Computed values

Ca5Cu2Ir2O12 (P1) | r²SCAN+U | theoretical minimum direct band gap: 0.53 eV
C4H6O7Sr (P21) | r²SCAN+SOC | spin-splitting energy ΔE (VB): 0.00 meV | energy separation of the spin-split conduction bands: 0.00 meV
TlAg2(CO3)2 (P-1) | HSE | theoretical minimum direct band gap: 0.96 eV | theoretical fundamental gap including spin–orbit effects: 0.90 eV
RbNdTe2 (R-3m) | r²SCAN+rVV10 | C11: 56.8 GPa | C12: 15.5 GPa | C13: 19.6 GPa | C33: 47.4 GPa | C44: 21.5 GPa | C14: 9.6 GPa